DFT results

Formula  Symmetry  Case  Method  Remark  Result
α-alumina  -  As_Al, +1 charge state, S = 1/2, symmetry close to C3  HSE06  this charge is never the stable one  net spin on all the Al atoms 0.01 electrons; net spin on all the As atoms 0.28 electrons; net spin on all the O atoms 0.70 electrons
wurtzite AlN  P63mc  P on N's site, charge +1, spin 1/2, about C3v symmetry  r2SCAN on HSE06 geometries  -  net spin on all the Al atoms 0.12 electrons; net spin on all the N atoms 0.40 electrons; net spin on all the P atoms 0.48 electrons
α-quartz silica  -  (Al_Si + C_Si) complex, q = +1, S = 1, approximate C1 symmetry  r2SCAN on HSE06 geometries  -  net spin on all the Al atoms -0.01 electrons; net spin on all the C atoms 0.00 electrons; net spin on all the O atoms 2.04 electrons; net spin on all the Si atoms -0.03 electrons
silicon-I  -  (Al_Si + Cr_i) complex, q = 0, S = 5/2, approximately C_3v symmetry  DD-PBE0 on HSE06 geometries  -  net spin on all the Al atoms 0.09 electrons; net spin on all the Cr atoms 3.69 electrons; net spin on all the Si atoms 1.22 electrons
monoclinic hafnium oxide  P2_1/c, #14  (Al_Hf + N_O) complex, q = +3, S = 1/2, 3-fold coordinated O site with a mean Hf–O distance of 2.08 Å, approximate C1 symmetry  r2SCAN on HSE06 geometries  -  net spin on all the Al atoms 0.01 electrons; net spin on all the Hf atoms 0.04 electrons; net spin on all the N atoms 0.55 electrons; net spin on all the O atoms 0.40 electrons
monoclinic IGZO (InGaZnO4)  P2/m, #10  (Al_Ga + Va_Zn) complex, Ga/Zn row ordering, -1 charge state, spin-1/2, near-C1 symmetry  HSE06  this charge is never the stable one  net spin on all the Al atoms 0.00 electrons; net spin on all the Ga atoms -0.01 electrons; net spin on all the In atoms 0.00 electrons; net spin on all the O atoms 1.01 electrons; net spin on all the Zn atoms 0.01 electrons
hexagonal lanthanum oxide  P-3m1, #164  Al_La, q = -1, S = 1/2, approximate Cs symmetry  DD-PBE0 on HSE06 geometries  the cell is far too small for this state  net spin on all the Al atoms 0.00 electrons; net spin on all the La atoms 0.54 electrons; net spin on all the O atoms 0.46 electrons
sinoite (disilicon dinitride oxide)  -  (Al_Si + Va_N) complex, +1 charge state, S = 1/2, symmetry close to C1  PBEsol on HSE06 geometries  this charge is never the stable one; not fully relaxed  net spin on all the Al atoms 0.02 electrons; net spin on all the N atoms 0.27 electrons; net spin on all the O atoms 0.10 electrons; net spin on all the Si atoms 0.61 electrons